Computed values

Task: estimate the r2SCAN result for SbP4O12 (P21).
Answer: spin splitting between the valence band edges 1.31 eV and spin splitting between the conduction band edges 4.19 eV

Q: What does r2SCAN+rVV10 give for GaSe2 (P-1)?
A: The elastic constant C24 is -0.3 GPa, the elastic constant C25 is 0.0 GPa, the elastic constant C26 is 3.6 GPa, the elastic constant C34 is -7.2 GPa, the elastic constant C35 is 8.4 GPa and the elastic constant C36 is -3.1 GPa.

Q: What does r2SCAN give for ZrVFe (Imma, No. 74)?
A: The maximum ρλ over the transport axes is 13.7 ×10⁻¹⁶ Ω m² and the current spin polarization is -7 %.

Q: What does r2SCAN give for Mg₁₄AgSn (P4/mmm, No. 123)?
A: The E_f is -0.03 eV/atom.

Task: estimate the r2SCAN shifted to the HSE06 gap with spin–orbit coupling result for Rb4K2BiSb (P-6m2).
Answer: calculated onset energy in excess of the band gap Eg 0.24 eV, direct-transition absorption onset at α = 10 × 10⁴ cm⁻¹ 1.53 eV, α_direct at λ = 589 nm 24 per μm and ideal solar cell efficiency for a 0.5 μm thick absorber with direct absorption only 4.4 %

Q: What does r2SCAN give for La2Ni2Zn3Al (Cm)?
A: The density of states at the Fermi level is 0.36 per eV per atom.

Q: What does r2SCAN+rVV10 give for Tl₂ErInI₆ (R3, No. 146)?
A: The effective mass of electrons is 1.70 m_e.

Task: estimate the HSE06 result for Na₃TlIn₂Br₆ (C2/m, No. 12).
Answer: calculated lowest direct bandgap 3.27 eV, calculated energy gap including spin-orbit interaction 2.90 eV and calculated direct gap Eg,dir with spin-orbit coupling included 3.19 eV

Task: estimate the HSE06 result for BaAgPuO₅ (C2/c, No. 15).
Answer: calculated E_gap 2.23 eV

Task: estimate the r2SCAN+U result for AgCoF₄ (C2/m, No. 12).
Answer: magnetic moment per atom 0.00 μB per atom

Q: What does r2SCAN give for V₆RhAu (Pm-3, No. 200)?
A: The magnetic moment per atom is 0.00 μB per atom.

Q: What does r2SCAN+U give for Cs₂RbVOF₅ (I4mm, No. 107)?
A: The electron DOS mass mde is 6.2 m_e, the 300 K effective density of conduction-band states NC is 3.9e+20 per cm³, the energy of the next same-spin conduction band above the lowest conduction band is 0.00 eV, the energy separation to the opposite-spin conduction band minimum is 0.77 eV, the hole density-of-states effective mass is 19 m_e and the Nv at room temperature is 2.1e+21 per cm³.